DFT results

MACE-MPA-0 (machine-learned potential) gives cubic Ba₂O₆SnTi (Fm3̄m, no. 225) a ΔHf of -2.8 eV atom⁻¹.